{"formula": "tetragonal Ba4LaNd3N4", "sg": "I4mm", "xc": "MACE-MPA-0 (machine-learned potential)", "remark": "doubtful: the cell and its end members may not have kept one structure", "ΔH_mix relative to BaLaN (P4/nmm) and BaNdN (P4/nmm) [meV atom⁻¹]": 2.901}